Relaxed structures from a DFT study of these cases:
- an O vacancy with added H near the interface of amorphous HfO2 on amorphous InGaZnO4
- an O vacancy near the interface of amorphous HfO2 on amorphous InGaZnO4

They can include metastable forms and reference structures, such as a clean host or a free molecule. Learned potentials proposed many of the starting structures, and made any amorphous part.

A periodic cell (Ga20HHf40In20O159Zn20, charge +3), relaxed in r2SCAN:
260
Lattice="11 0 0 0 11 0 0 0 26.3517" pbc="T T T"
O 7.87 1.016 0.066
O 6.076 8.373 0.115
In 1.748 9.291 0.255
O 4.407 5.701 0.442
O 5.215 0.053 0.462
Ga 0.878 4.365 0.728
O 3.463 8.25 0.697
O 10.343 5.576 0.806
In 9.478 2.168 0.899
Zn 5.265 2 1
O 0.228 7.938 1.133
O 7.648 9.761 1.544
Zn 7 7.517 1.626
O 7.216 5.443 1.673
In 4.856 9.559 1.844
In 1.907 1.046 1.905
In 9.714 9.543 1.865
O 0.76 10.293 1.857
O 0.885 2.911 2.041
O 1.853 5.431 1.967
Zn 7.286 0.575 2.084
O 3.692 2.146 2.183
Ga 9.033 5.518 2.203
In 3.688 6.582 2.242
O 8.807 7.453 2.33
O 6.674 2.414 2.354
Ga 0.704 6.817 2.529
O 9.264 3.674 2.634
O 9.263 0.876 2.665
Zn 2.882 3.758 2.837
Zn 6.225 4.205 2.83
O 5.394 7.75 2.821
O 3.225 10.47 2.833
O 2.028 7.857 3.206
O 4.523 4.788 3.387
O 5.866 10.865 3.412
O 10.484 5.941 3.633
Ga 1.626 9.66 3.559
Zn 4.265 0.974 3.702
In 0.116 3.862 3.809
Zn 8.173 2.477 3.85
O 10.362 9.296 3.937
O 1.244 0.667 4.088
In 9.142 7.6 4.524
In 10.214 0.389 4.578
O 2.005 4.053 4.606
O 7.668 5.992 4.603
In 5.846 7.19 4.804
Ga 6.867 10.379 4.843
O 3.753 6.719 4.886
O 7.332 8.661 5.03
O 6.823 3.257 5.079
O 10.197 2.632 5.186
O 8.207 0.647 5.269
O 3.79 1.814 5.388
In 3.811 4.641 5.439
O 2.116 9.505 5.401
Ga 3.002 7.999 5.906
Ga 7.282 4.803 5.958
In 2.067 0.661 6.062
Zn 5.518 2.108 6.062
O 5.991 0.064 6.334
O 5.62 5.536 6.39
O 9.919 7.544 6.491
O 10.988 10.755 6.487
O 4.718 8.436 6.66
Zn 0.413 8.825 6.708
Ga 10.649 3.042 6.92
Ga 7.816 0.963 7.101
O 1.821 7.412 7.182
O 0.093 4.768 7.347
O 8.389 4.874 7.432
Ga 4.851 10.112 7.416
O 3.295 4.362 7.516
Zn 1.822 5.563 7.451
O 1.054 1.947 7.595
Ga 9.787 6.096 7.563
O 6.52 2.194 7.739
O 3.15 10.741 7.712
O 9.248 2.149 7.774
Zn 5.27 6.911 7.775
O 8.491 10.662 8.239
In 10.52 0.412 8.427
O 6.959 7.254 8.645
O 0.681 9.53 8.818
In 7.853 3.405 8.973
O 5.693 10.355 9.021
Zn 2.179 2.214 9.098
Ga 4.403 4.403 9.054
In 7.487 9.125 9.14
O 4.197 6.297 9.303
O 10.223 6.703 9.313
Ga 2.456 9.977 9.283
Zn 5.592 1.305 9.366
O 4.051 2.633 9.542
O 6.164 4.513 9.692
Ga 10.912 8.343 10.01
O 3.69 8.861 10.085
O 2.284 0.475 10.289
O 7.322 1.791 10.31
O 10.302 1.05 10.391
O 9.159 3.939 10.514
In 6.336 6.485 10.518
O 9.286 9.152 10.519
Ga 9.57 5.7 10.742
Ga 3.181 7.137 10.73
O 1.587 2.784 10.94
O 1.365 7.841 11.047
In 8.546 0.307 11.075
O 6.59 8.858 11.095
Ga 4.979 9.84 11.165
O 2.886 5.311 11.294
O 5.162 0.691 11.361
O 8.157 6.508 11.512
Zn 0.804 0.704 11.603
In 3.466 1.868 11.607
Ga 1.435 4.354 11.779
Zn 6.268 2.436 11.855
O 10.887 5.29 11.951
O 4.848 6.709 12.025
In 9.563 3.087 12.399
In 8.462 8.444 12.411
O 4.722 3.416 12.477
O 0.38 10.035 12.524
Ga 4.109 5.132 12.736
O 4.213 9.378 12.786
Ga 1.003 8.381 12.946
O 8.332 10.621 12.987
O 7.731 2.269 13.075
O 10.861 1.706 13.248
O 2.643 1.011 13.327
O 10.284 7.603 13.362
O 1.88 6.79 13.473
Zn 5.4 8.026 13.471
O 1.451 4.017 13.613
H 7.034 3.979 13.719
Zn 10.332 10.804 13.892
Hf 0.034 5.796 14.048
O 7.217 8.063 13.963
O 9.614 4.322 14.073
Zn 3.228 10.309 14.134
O 6.865 4.606 14.443
Hf 1.547 2.2 14.514
O 3.982 5.374 14.575
Hf 7.565 0.96 14.71
O 1.778 8.919 14.79
O 5.82 2.261 15.316
Hf 2.787 7.154 15.31
O 4.647 7.922 15.284
Zn 8.264 7.557 15.358
O 9.182 10.983 15.43
O 0.842 0.386 15.604
O 3.24 2.61 15.718
Hf 5.148 4.127 15.653
O 9.59 6.241 15.669
O 8.591 2.386 15.811
Hf 8.527 4.394 15.805
O 1.214 5.821 15.784
O 6.323 10.818 15.801
O 3.772 10.459 16.012
O 0.603 2.851 16.252
Hf 4.688 1.138 16.645
Hf 5.492 9.163 16.639
Hf 10.197 1.314 16.655
O 6.796 5.077 16.826
Hf 1.16 9.677 16.786
O 7.375 8.23 16.938
O 10.605 8.193 17.142
O 2.409 7.998 17.157
Hf 10.989 6.191 17.351
Hf 2.184 3.332 17.51
O 4.324 4.15 17.491
O 9.774 4.517 17.459
O 10.457 10.639 17.825
O 4.961 7.584 17.981
O 5.969 1.621 18.11
O 3.437 1.885 18.233
Hf 8.961 8.908 18.236
Hf 6.505 6.421 18.323
O 2.148 10.35 18.342
O 9.437 1.968 18.407
O 1.609 5.107 18.378
O 5.002 10.137 18.413
O 7.923 10.536 18.676
O 1.068 2.378 18.903
Hf 3.414 8.641 19.048
O 8.138 7.228 19.187
Hf 5.146 3.2 19.255
Hf 10.187 3.664 19.343
O 10.543 6.11 19.353
O 5.718 5.257 19.656
Hf 6.33 0.346 19.84
Hf 9.643 0.435 19.766
Hf 2.515 0.845 19.791
O 1.605 7.885 19.764
O 9.923 9.154 19.988
O 8.62 4.628 20.216
O 6.806 2.531 20.258
O 4.546 1.346 20.426
Hf 1.368 5.896 20.352
O 0.529 0.218 20.649
O 4.215 7.607 20.634
O 3.025 9.994 20.637
O 4.009 3.854 20.789
O 9.738 2.25 20.857
O 0.459 4.154 20.906
Hf 9.22 6.481 20.931
O 8.092 0.257 21.06
Hf 0.702 9.176 21.148
O 6.003 9.886 21.418
O 2.285 1.983 21.511
Hf 4.623 5.728 21.612
O 0.097 7.02 21.729
Hf 7.681 3.549 21.762
O 7.997 7.76 21.871
Hf 0.418 2.28 22.001
O 2.521 5.967 21.982
O 6.522 5.209 22.169
Hf 4.192 9.218 22.272
Hf 4.149 2.357 22.378
Hf 7.918 9.73 22.415
O 2.074 8.696 22.608
O 10.105 9.549 22.596
O 8.923 5.364 22.71
O 4.064 0.219 22.855
O 6.215 2.483 22.897
O 5.093 7.351 23.066
O 4.163 4.31 23.22
O 8.784 2.816 23.34
O 0.611 0.812 23.511
Hf 7.217 6.676 23.523
Hf 1.54 6.957 23.473
O 0.471 3.411 23.629
O 8.513 0.044 24.044
O 7.216 8.721 24.092
O 3.303 2.122 24.342
Hf 9.702 4.385 24.417
Hf 10.398 10.413 24.438
O 3.98 9.238 24.508
O 6.128 0.297 24.556
Hf 7.315 1.978 24.59
O 0.086 6.012 24.558
O 2.955 6.339 24.714
Hf 4.139 0.218 24.882
O 5.901 5.812 24.873
O 0.619 8.612 24.907
Hf 1.225 2.034 25.075
O 8.54 6.296 25.107
Hf 4.003 4.335 25.199
Hf 4.599 7.401 25.343
O 8.245 3.58 25.675
O 5.583 3.067 25.75
Hf 7.262 10.002 25.79
Hf 10.163 7.258 25.854
O 9.288 9.203 25.912
O 10.792 0.772 25.976
O 10.754 3.296 25.983
O 2.266 3.692 26.037
O 2.391 0.364 26.124
Zn 6.82 4.791 26.255

A periodic cell (Ga20HHf40In20O159Zn20, charge +1), relaxed in r2SCAN:
260
Lattice="11 0 0 0 11 0 0 0 26.3517" pbc="T T T"
O 7.803 1.048 0.037
O 6.026 8.399 0.114
In 1.693 9.318 0.24
O 5.13 0.088 0.448
O 4.345 5.725 0.452
Ga 0.852 4.355 0.721
O 3.415 8.281 0.682
In 9.447 2.208 0.873
O 10.344 5.614 0.907
Zn 5.213 2.028 1.003
O 0.194 7.981 1.119
O 7.596 9.801 1.531
Zn 6.99 7.588 1.642
O 7.174 5.489 1.755
In 4.814 9.601 1.839
O 0.733 10.322 1.847
In 1.864 1.078 1.916
In 9.68 9.623 1.876
O 0.761 2.891 1.999
O 1.826 5.402 1.984
Zn 7.249 0.622 2.081
O 3.647 2.189 2.2
In 3.628 6.63 2.24
O 6.628 2.468 2.314
Ga 8.99 5.563 2.297
O 8.799 7.522 2.34
Ga 0.648 6.807 2.483
O 9.255 0.868 2.603
O 9.22 3.698 2.671
O 5.351 7.796 2.796
O 3.187 10.485 2.843
Zn 2.943 3.801 2.932
Zn 6.174 4.24 2.943
O 1.969 7.868 3.156
O 5.839 10.917 3.419
O 4.483 4.938 3.475
Ga 1.587 9.665 3.589
Zn 4.212 0.976 3.724
O 10.457 5.978 3.662
Zn 8.118 2.51 3.841
In 0.117 3.901 3.798
O 10.358 9.379 3.951
O 1.231 0.697 4.081
In 10.203 0.478 4.602
O 2.004 4.078 4.624
O 7.696 6.094 4.607
In 9.148 7.697 4.559
In 5.824 7.279 4.76
Ga 6.858 10.502 4.875
O 6.743 3.415 4.962
O 3.7 6.91 4.975
O 7.316 8.77 4.98
O 8.178 0.842 5.199
O 10.262 2.7 5.225
O 3.748 1.812 5.392
O 2.075 9.533 5.445
In 3.658 4.9 5.581
Ga 7.268 4.884 5.942
Zn 5.438 2.275 6.049
In 2.03 0.727 6.093
Ga 3.033 8.129 6.127
O 5.635 5.683 6.342
O 6.018 0.247 6.353
O 9.967 7.627 6.498
O 0.018 10.886 6.507
O 4.786 8.636 6.665
Zn 0.418 8.936 6.77
Ga 10.696 3.164 6.957
Ga 7.799 1.173 7.105
O 0.087 4.897 7.385
O 1.87 7.586 7.432
O 8.309 5.003 7.471
Ga 4.91 10.289 7.469
O 6.521 2.484 7.625
O 3.248 4.601 7.64
Ga 9.743 6.205 7.603
Zn 5.642 7.153 7.647
O 1.061 2.049 7.678
O 3.182 10.877 7.738
O 9.268 2.298 7.787
O 8.571 10.696 7.903
Zn 1.732 5.764 8.011
In 10.443 0.537 8.47
O 7.321 7.509 8.531
O 0.682 9.697 8.852
In 7.768 3.541 9.034
Zn 2.219 2.409 9.132
O 5.767 10.504 9.051
O 4.644 6.613 9.19
In 7.662 9.429 9.201
Ga 4.236 4.688 9.272
O 10.427 6.735 9.308
Ga 2.46 10.136 9.289
Zn 5.597 1.483 9.541
O 4.076 2.778 9.585
O 7.466 1.67 9.917
Ga 10.997 8.41 10.003
O 3.715 9.023 10.049
O 6.055 4.607 10.143
O 2.679 5.537 10.29
O 2.188 0.588 10.371
O 9.221 4.045 10.428
In 6.522 6.792 10.372
O 10.269 1.101 10.505
O 9.4 9.187 10.505
Ga 3.399 7.252 10.597
Ga 9.774 5.768 10.78
O 1.686 3.111 10.95
O 1.457 8.002 11.089
O 6.654 8.914 11.052
Ga 5.053 9.925 11.117
O 5.14 0.739 11.384
O 8.31 6.578 11.435
In 8.335 0.873 11.518
In 10.694 3.004 11.507
Zn 0.766 0.252 11.655
In 3.493 1.946 11.657
O 0.112 5.157 11.886
O 4.909 6.631 11.886
Ga 2.128 4.761 11.954
Ga 5.537 4.766 12.164
O 3.874 3.944 12.379
In 8.634 8.512 12.4
O 4.363 9.311 12.738
O 0.147 9.837 12.738
Ga 1.028 8.205 12.934
O 7.631 2.15 13.008
O 10.77 1.577 13.052
Zn 7.712 4.107 13.062
O 8.254 10.555 13.086
O 2.57 0.944 13.279
O 2.074 6.417 13.268
O 10.405 7.343 13.368
Zn 5.547 7.934 13.382
O 1.346 3.864 13.588
O 7.373 7.823 13.846
O 9.338 4.492 14.019
Hf 0.07 5.548 14.048
Zn 3.355 10.257 13.994
Zn 10.055 10.875 13.973
H 3.811 4.589 14.064
Hf 1.298 2.052 14.394
O 1.935 8.629 14.593
Hf 7.193 1.142 14.705
O 4.211 5.146 14.776
O 5.292 2.184 15.074
Hf 2.989 6.901 15.137
O 4.745 7.916 15.246
Zn 8.274 7.067 15.289
O 0.633 0.169 15.517
O 8.884 0.473 15.532
O 7.623 2.945 15.615
Hf 5.839 4.101 15.6
O 5.956 10.788 15.708
O 10.853 2.768 15.78
O 1.449 5.62 15.753
O 2.672 2.43 15.891
O 9.945 6.099 15.916
O 3.329 10.499 15.927
O 7.166 5.555 15.996
Hf 9.131 4.224 16.203
Hf 4.353 1.136 16.537
Hf 1.459 9.572 16.541
O 7.64 8.354 16.701
Hf 5.757 8.978 16.661
Hf 10.255 1.091 16.833
O 2.449 7.707 17.04
O 10.816 8.266 17.096
Hf 1.708 3.326 17.447
O 5.288 4.184 17.426
Hf 0.563 6.409 17.456
O 10.823 4.306 17.578
O 5.164 7.345 17.897
O 5.681 1.398 18.02
O 8.265 4.53 17.999
O 10.314 10.509 18.022
Hf 6.659 5.954 18.228
Hf 9.031 8.781 18.181
O 2.222 10.208 18.233
O 0.855 1.787 18.341
O 9.2 1.996 18.296
O 3.297 2.258 18.332
O 5.011 9.848 18.43
O 2.059 5.134 18.505
O 7.863 10.353 18.717
Hf 3.52 8.406 18.979
O 8.047 7.15 19.078
Hf 5.072 3.104 19.212
Hf 9.751 3.823 19.306
O 10.523 6.031 19.297
O 1.579 7.709 19.587
Hf 9.469 0.468 19.728
Hf 2.422 0.736 19.66
Hf 6.186 0.171 19.771
O 5.761 5.134 19.771
O 9.896 8.71 20.045
O 6.729 2.388 20.149
O 4.421 1.191 20.355
Hf 1.347 5.721 20.372
O 2.895 9.852 20.549
O 0.375 0.122 20.564
O 0.438 3.945 20.629
O 8.553 4.779 20.565
O 4.174 7.498 20.62
O 9.569 2.255 20.794
O 4.013 3.765 20.825
Hf 9.199 6.717 20.898
O 7.974 0.2 21.039
Hf 0.715 9.054 21.014
O 2.152 1.907 21.339
O 5.877 9.845 21.4
Hf 4.603 5.641 21.641
Hf 7.447 3.459 21.708
O 0.13 6.961 21.721
O 7.787 7.793 21.821
Hf 0.294 2.22 21.891
O 2.479 5.883 22.003
Hf 4.014 2.27 22.329
O 6.463 5.133 22.314
Hf 4.097 9.164 22.253
Hf 7.821 9.734 22.429
O 2.004 8.647 22.567
O 9.987 9.506 22.559
O 3.948 0.155 22.817
O 6.05 2.368 22.836
O 8.938 5.695 22.876
O 5.018 7.341 23.069
O 4.087 4.249 23.241
O 8.576 2.922 23.295
O 0.521 0.801 23.437
O 0.315 3.394 23.501
Hf 7.197 6.685 23.544
Hf 1.475 6.929 23.476
O 8.449 0.05 24.03
O 7.182 8.711 24.121
O 3.146 2.043 24.245
Hf 9.613 4.426 24.365
Hf 10.332 10.391 24.376
O 6.054 0.273 24.536
O 3.89 9.229 24.498
Hf 7.162 2.019 24.614
O 0.043 6.004 24.621
O 2.911 6.336 24.711
Hf 4.054 0.208 24.86
O 5.846 5.817 24.896
O 0.567 8.608 24.882
Hf 1.131 2.044 25.005
Hf 3.977 4.361 25.212
O 8.435 6.302 25.287
Hf 4.546 7.416 25.347
O 5.486 2.987 25.668
O 8.179 3.596 25.675
Hf 7.226 10.023 25.786
O 10.716 0.802 25.903
O 10.704 3.358 25.927
Hf 10.111 7.268 25.895
O 9.25 9.227 25.909
O 2.224 3.674 25.992
O 2.321 0.386 26.107
Zn 6.932 4.98 26.274

A periodic cell (Ga20HHf40In20O159Zn20, charge +1), relaxed in r2SCAN:
260
Lattice="11 0 0 0 11 0 0 0 26.3517" pbc="T T T"
O 7.793 1.043 0.036
O 5.998 8.401 0.123
In 1.671 9.308 0.238
O 5.121 0.095 0.439
O 4.347 5.699 0.441
Ga 0.826 4.352 0.706
O 3.384 8.258 0.675
In 9.44 2.187 0.861
O 10.303 5.594 0.865
Zn 5.19 2.033 1
O 0.16 7.954 1.155
O 7.584 9.792 1.534
Zn 6.95 7.573 1.642
O 7.135 5.477 1.768
In 4.787 9.599 1.808
In 1.839 1.051 1.911
In 9.662 9.604 1.899
O 0.726 10.29 1.858
O 0.748 2.876 1.986
O 1.781 5.402 1.972
Zn 7.228 0.624 2.058
O 3.617 2.169 2.192
Ga 8.973 5.546 2.224
In 3.614 6.594 2.2
O 6.611 2.473 2.295
O 8.735 7.489 2.398
Ga 0.637 6.809 2.534
O 9.249 0.858 2.605
O 9.195 3.691 2.641
O 5.294 7.804 2.796
O 3.178 10.46 2.842
Zn 2.891 3.784 2.897
Zn 6.129 4.237 2.976
O 1.992 7.816 3.227
O 5.807 10.94 3.398
O 4.411 4.915 3.477
Ga 1.599 9.639 3.615
Zn 4.17 0.977 3.727
O 10.4 5.958 3.657
Zn 8.099 2.503 3.814
In 0.066 3.881 3.77
O 10.354 9.348 3.96
O 1.253 0.648 4.095
In 10.213 0.464 4.602
O 1.944 4.045 4.59
In 9.098 7.669 4.58
O 7.452 6.189 4.845
In 5.777 7.448 4.772
Ga 6.846 10.556 4.842
O 6.712 3.445 4.889
O 7.333 8.843 4.935
O 8.174 0.859 5.184
O 10.271 2.677 5.215
O 3.815 6.8 5.167
O 3.738 1.841 5.408
O 2.123 9.48 5.468
In 3.575 4.77 5.603
Zn 5.485 2.227 5.992
Ga 7.178 4.812 6.046
In 2.049 0.682 6.132
Ga 3.036 8.068 6.207
O 5.978 0.213 6.34
O 10.011 7.58 6.464
O 0.038 10.873 6.492
O 4.828 8.592 6.689
Zn 0.422 8.911 6.772
Ga 10.772 3.149 6.932
O 5.525 5.21 6.854
Ga 7.854 1.114 7.096
O 8.488 4.905 7.329
O 0.224 4.851 7.446
O 6.631 2.474 7.508
Ga 9.865 6.134 7.55
O 1.882 7.553 7.497
Ga 4.897 10.267 7.492
O 1.138 2.038 7.662
O 3.127 4.499 7.677
Zn 5.674 7.128 7.669
O 9.367 2.218 7.752
O 3.161 10.792 7.802
O 8.599 10.625 7.868
Zn 1.77 5.822 8.364
In 10.48 0.494 8.477
O 7.331 7.455 8.538
Ga 4.825 4.594 8.659
Zn 2.393 2.945 8.8
O 0.632 9.628 8.783
In 7.968 3.472 8.93
O 5.784 10.472 9.053
O 4.667 6.46 9.189
In 7.659 9.384 9.191
O 10.432 6.702 9.303
Ga 2.398 10.009 9.345
Zn 5.639 1.506 9.513
O 4.25 2.888 9.452
O 6.412 4.621 9.708
O 7.509 1.607 9.814
Ga 10.923 8.388 9.982
O 3.741 8.924 10.018
O 9.406 3.975 10.314
O 2.342 5.829 10.32
In 6.615 6.642 10.408
O 2.023 0.328 10.541
O 10.201 1.021 10.517
O 9.357 9.2 10.492
Ga 3.559 7.161 10.569
O 1.778 3.145 10.768
Ga 9.808 5.702 10.778
O 6.655 8.849 11.038
Ga 5.08 9.902 11.037
H 4.254 3.95 11.086
O 1.299 8.313 11.176
O 5.058 0.745 11.268
In 10.805 2.893 11.416
In 8.231 0.939 11.532
In 3.286 1.744 11.493
O 8.388 6.539 11.494
Zn 0.51 10.984 11.674
Ga 2.055 4.839 11.893
O 0.088 5.066 11.933
O 4.947 6.687 11.904
O 3.953 4.017 12.019
In 8.728 8.572 12.434
O 4.428 9.396 12.707
Ga 5.328 5.101 12.886
O 10.762 9.72 12.9
O 10.843 1.535 13.03
O 7.579 2.273 12.984
Ga 0.945 8.2 12.994
Zn 7.645 4.213 13.133
O 8.083 10.669 13.132
O 2.085 6.41 13.241
O 2.671 0.967 13.335
Zn 5.668 8.163 13.409
O 1.464 3.82 13.503
O 10.423 7.222 13.451
O 7.457 7.844 13.843
Zn 3.41 10.252 14.009
O 9.316 4.505 14.076
Hf 0.096 5.456 14.078
Zn 9.931 10.991 14.056
Hf 1.361 2.046 14.386
O 1.97 8.646 14.542
O 4.434 5.325 14.599
Hf 7.163 1.208 14.688
O 5.283 2.233 15.08
Hf 3.054 6.86 15.066
O 4.745 8.04 15.225
Zn 8.325 7.075 15.309
O 0.649 0.183 15.527
O 8.867 0.608 15.574
O 7.589 3.006 15.616
Hf 5.804 4.161 15.62
O 5.964 10.839 15.715
O 10.912 2.811 15.762
O 1.518 5.584 15.755
O 2.699 2.46 15.9
O 3.341 10.525 15.936
O 9.982 6.093 15.965
O 7.184 5.592 16.053
Hf 9.108 4.237 16.235
Hf 4.361 1.169 16.537
Hf 1.497 9.565 16.507
O 7.658 8.396 16.685
Hf 5.766 9.024 16.67
Hf 10.319 1.134 16.854
O 2.468 7.703 17.003
O 10.836 8.291 17.094
Hf 1.72 3.36 17.436
O 5.213 4.243 17.439
Hf 0.585 6.425 17.44
O 10.827 4.304 17.599
O 5.174 7.385 17.892
O 5.685 1.435 18.027
O 8.248 4.538 18.037
O 10.28 10.539 18.027
Hf 6.661 5.985 18.235
Hf 9.039 8.806 18.171
O 2.205 10.202 18.228
O 0.872 1.795 18.323
O 9.214 2.025 18.3
O 3.295 2.273 18.34
O 4.994 9.885 18.438
O 2.068 5.152 18.51
O 7.844 10.361 18.731
Hf 3.516 8.42 18.962
O 8.051 7.176 19.074
Hf 5.066 3.132 19.21
Hf 9.75 3.845 19.319
O 10.53 6.05 19.293
Hf 2.416 0.749 19.647
O 1.583 7.721 19.579
Hf 9.445 0.491 19.725
Hf 6.175 0.194 19.774
O 5.759 5.159 19.78
O 9.9 8.723 20.043
O 6.722 2.41 20.155
O 4.414 1.206 20.36
Hf 1.345 5.732 20.364
O 2.878 9.866 20.547
O 0.358 0.142 20.559
O 0.442 3.954 20.637
O 8.557 4.806 20.584
O 4.173 7.521 20.614
O 9.555 2.277 20.803
O 4.002 3.78 20.821
Hf 9.201 6.743 20.893
Hf 0.72 9.07 20.999
O 7.961 0.219 21.051
O 2.146 1.91 21.337
O 5.867 9.858 21.405
Hf 4.603 5.656 21.631
Hf 7.447 3.474 21.708
O 0.129 6.976 21.72
O 7.779 7.804 21.823
Hf 0.288 2.226 21.887
O 2.48 5.9 21.997
Hf 4.087 9.172 22.242
Hf 4.008 2.278 22.319
O 6.458 5.143 22.319
Hf 7.805 9.745 22.429
O 1.993 8.66 22.568
O 9.97 9.511 22.565
O 3.932 0.164 22.816
O 6.044 2.378 22.84
O 8.936 5.707 22.887
O 5.002 7.348 23.068
O 4.077 4.255 23.229
O 8.571 2.928 23.3
O 0.513 0.8 23.438
O 0.31 3.393 23.503
Hf 7.199 6.689 23.546
Hf 1.469 6.934 23.464
O 8.44 0.057 24.037
O 7.166 8.717 24.126
O 3.148 2.059 24.254
Hf 9.601 4.432 24.37
Hf 10.321 10.391 24.373
O 6.045 0.276 24.532
O 3.884 9.232 24.495
Hf 7.158 2.021 24.605
O 0.043 6.006 24.617
O 2.901 6.331 24.71
Hf 4.045 0.21 24.852
O 5.842 5.826 24.891
O 0.558 8.608 24.888
Hf 1.121 2.041 25.001
Hf 3.952 4.349 25.192
O 8.426 6.318 25.292
Hf 4.536 7.413 25.321
O 5.484 3.006 25.675
O 8.164 3.602 25.677
Hf 7.216 10.022 25.784
O 10.713 0.795 25.91
O 10.688 3.344 25.919
Hf 10.105 7.268 25.886
O 9.241 9.226 25.915
O 2.204 3.676 25.99
O 2.311 0.374 26.105
Zn 6.862 4.932 26.287
